DFT results

Task: estimate the r2SCAN+D3(BJ)-ATM result for a neutral F vacancy in a sheet of CuF3 (32-atom cell).
Answer: total spin magnetic moment of the cell 15 μB and largest atomic spin magnetic moment 1.205 μB

Q: What does PBEsol give for a neutral Vac(V) center in CsVN₂ (space group Fd3̄m) (32-atom cell) (remark: doubtful)?
A: The total spin magnetic moment of the cell is 0.332 μB and the largest atomic spin magnetic moment is 0.037 μB.

Task: estimate the HSE06 result for the (100) surface of Sc2PdSi2 (space group P4/mbm) (9.5 Å film) (remark: doubtful: it includes the strain energy of another functional's geometry).
Answer: surface energy γ 1.7 J/m2

Q: What does HSE06 give for a (101) film of calcium chloride (about 14 Å thick, with F for the outermost Cl)?
A: The theoretical energy band gap is 5.9 eV.

Task: estimate the SCAN+rVV10 result for a neutral Te vacancy (next to 2 Hf and 1 Zr) in HfZrSe3Te (space group Pm) (24-atom cell) (remark: doubtful: the moment doesn't fit the electron count, so bands are partly filled on this k-mesh).
Answer: total spin magnetic moment of the cell 1.646 μB and largest atomic spin magnetic moment 0.347 μB

Task: estimate the PBEsol result for Ba₂AgCu (space group R3m).
Answer: stiffness matrix element C13 8.79 GPa, stiffness matrix element C33 21.82 GPa, stiffness matrix element C44 5.07 GPa, Poisson's ratio from the Hill-averaged bulk and shear moduli 0.303, v_L (polycrystal) 2.394 km/s and transverse elastic wave velocity in the polycrystal 1.273 km/s

Task: estimate the optB86b-vdW result for MgAg₂GeSe₄ (space group I4̄) (remark: doubtful: it includes the strain energy of another functional's geometry).
Answer: formation enthalpy -0.4 eV/atom

Q: What does PET-MAD-S 1.6+D3(BJ) (machine-learned potential) give for the (101) surface of LaNbO4 (space group I41/a) (14.6 Å film)?
A: The surface energy γ is 1.2 J/m2.

Q: What does HSE06+D3 give for a sheet of ZrPtSSe₃ (space group Pm) (1 layer) (remark: doubtful)?
A: The VBM depth below vacuum is 5.9 eV.

Q: What does PBEsol give for a (110) film of YAuAgIn (about 10 Å thick)?
A: The theoretical energy band gap is 0.0 eV.

In experiments on bulk CaSiN2 (orthorhombic, Pbca), the optical gap is 4.16 eV (powder, diffuse reflection spectrum).
Task: estimate the HSEsol result for calcium silicon nitride(110) surface (space group I4̄2d) (7.4 Å film).
Answer: theoretical min. direct gap 3.811 eV

Q: What does PBEsol give for a neutral Rh-on-La antisite in La3Rh2AgIn3 (space group P31m) (27-atom cell) (remark: doubtful: the average over energy may be far from the value at the Fermi level itself, and can even change the other way)?
A: The DOS within ~0.4 eV of E_F is 0.622 states/eV per atom.

Task: estimate the HSE06 result for a neutral V(Rh) center in RhPtGa₄ (space group P4/mmm) (48-atom cell).
Answer: DOS within ~0.4 eV of E_F 0.373 states/eV per atom

Task: estimate the PBEsol result for ordered Hg₀.₅Zn₀.₅Se (space group I4̄2d).
Answer: stiffness matrix element C44 28.88 GPa, Poisson's ratio from the Hill-averaged bulk and shear moduli 0.341, v_L (polycrystal) 3.501 km/s, transverse elastic wave velocity in the polycrystal 1.718 km/s and Debye temperature from elastic constants 195.6 K

Q: What does HSE06 give for K₂CdGeSe₄(100) surface (space group I4̄) (3.8 Å film)?
A: The theoretical min. direct gap is 2.549 eV.

Q: What does PBEsol give for InZr₅N₄ (space group C2/m)?
A: The theoretical energy band gap is 0.0 eV.